Computed values

crystal & symmetry & system & method & remark & result \\
\hline
alpha-Al₂O₃ & - & silicon-vacancy pair (Si(Al)–V(Al)), charge 0, spin 1, about C1 symmetry, nucleus: O with 3 Al at 1.77 to 1.85 Å, 3.11 Å from the atom with the most spin & r²SCAN on HSE06 geometries & the sign means little, as η is near 1 & quadrupole coupling eQVzz/h of ¹⁷O -0.96 MHz \\
rutile TiO₂ & #136 & fluorine on the oxygen site (F(O)), charge 0, spin 1/2, about Cs symmetry, nucleus: O with 3 Ti at 1.88 to 1.98 Å, 1.98 Å from the atom with the most spin & r²SCAN on HSE06 geometries & the sign means little, as η is near 1 & quadrupole coupling eQVzz/h of ¹⁷O 1.09 MHz \\
monoclinic HfO₂ & #14 & iron on the hafnium site (Fe(Hf)), charge -2, spin 2, about C1 symmetry, nucleus: O with 2 Hf at 1.98 to 2.05 Å and 1 Fe at 2.09 Å, 2.09 Å from the atom with the most spin & r²SCAN on HSE06 geometries & - & quadrupole coupling eQVzz/h of ¹⁷O -0.95 MHz; net spin on the atom (in its Voronoi cell) 0.045 electrons \\
bixbyite In₂O₃ & - & nitrogen-silicon pair (N(O)–Si(In)), charge +1, spin 1/2, on the In site with 6 O at a mean 2.19 Å, about C1 symmetry, nucleus: O with 1 Si at 1.68 Å and 2 In at 2.44 to 2.45 Å, 2.86 Å from the atom with the most spin & r²SCAN on HSE06 geometries & this charge is never the stable one & quadrupole coupling eQVzz/h of ¹⁷O -4.46 MHz; net spin on the atom (in its Voronoi cell) 0.026 electrons \\
α-quartz SiO₂ & - & zinc on the silicon site (Zn(Si)), charge -1, spin 1/2, about C2 symmetry, nucleus: O with 1 Si at 1.59 Å and 1 Zn at 1.86 Å, with the most spin, mean of 4 alike & r²SCAN on HSE06 geometries & the sign means little, as η is near 1 & quadrupole coupling eQVzz/h of ¹⁷O 4.21 MHz \\
wurtzite ZnO & - & copper-vacancy pair (Cu(Zn)–V(Zn)), charge 0, spin 3/2, about C1 symmetry, nucleus: O with 1 Cu at 1.94 Å and 3 Zn at 1.94 to 2.01 Å, 1.94 Å from the atom with the most spin & HSE06 & sensitive to the k-mesh; the sign means little, as η is near 1 & quadrupole coupling eQVzz/h of ¹⁷O 0.93 MHz; field-gradient asymmetry η 0.91 \\
hafnon (HfSiO₄) & - & silicon-on-hafnium antisite (Si(Hf)), charge +1, spin 1/2, about C1 symmetry, nucleus: O with 1 Si at 1.67 Å and 1 Hf at 2.15 Å, with the most spin & r²SCAN on HSE06 geometries & a lower, rearranged state exists & quadrupole coupling eQVzz/h of ¹⁷O -9.98 MHz; net spin on the atom (in its Voronoi cell) 0.616 electrons \\
quartz-type GeO₂ & - & boron on the germanium site (B(Ge)), charge +1, spin 1, about C1 symmetry, nucleus: O with 1 B at 1.56 Å and 1 Ge at 1.90 Å, with the most spin & HSE06 & a lower, rearranged state exists; the sign means little, as η is near 1 & quadrupole coupling eQVzz/h of ¹⁷O -12.3 MHz; field-gradient asymmetry η 0.92 \\
HfZrO₄ & #7 & fluorine-hydrogen pair (F(O)–Hᵢ), polar orthorhombic phase, Hf and Zr in alternate (001) planes, charge +1, spin 1/2, on the O site with 1 Hf and 2 Zr at a mean 2.11 Å, about C1 symmetry, nucleus: O with 2 Zr at 2.02 to 2.22 Å and 1 Hf at 2.08 Å, 2.22 Å from the atom with the most spin & r²SCAN on HSE06 geometries & this charge is never the stable one & quadrupole coupling eQVzz/h of ¹⁷O 1.36 MHz; net spin on the atom (in its Voronoi cell) 0.053 electrons \\
InGaZnO₄ & #10 & tin-vacancy pair (Sn(Ga)–V(Ga)), Ga and Zn ordered in rows, charge -1, spin 1/2, about C1 symmetry, nucleus: O with 2 Ga at 1.88 to 2.21 Å and 2 Zn at 1.98 to 1.99 Å, 2.55 Å from the atom with the most spin & DD-PBE0 on HSE06 geometries & this charge is never the stable one; the sign means little, as η is near 1 & quadrupole coupling eQVzz/h of ¹⁷O -3.20 MHz \\
monoclinic ZrO₂ & #14 & zirconium vacancy (V(Zr)), charge -3, spin 1/2, about C1 symmetry, nucleus: O with 4 Zr at 2.18 to 2.30 Å and 1 O at 2.20 Å, 2.2 Å from the atom with the most spin & r²SCAN on HSE06 geometries & this charge is never the stable one & quadrupole coupling eQVzz/h of ¹⁷O -3.19 MHz; net spin on the atom (in its Voronoi cell) 0.214 electrons \\
cubic Y₂O₃ & - & oxygen vacancy (V(O)), charge -1, spin 1/2, about C1 symmetry, nucleus: O with 4 Y at 2.24 to 2.30 Å, 4.32 Å from the atom with the most spin & r²SCAN on HSE06 geometries & - & quadrupole coupling eQVzz/h of ¹⁷O -0.91 MHz; net spin on the atom (in its Voronoi cell) 0.038 electrons \\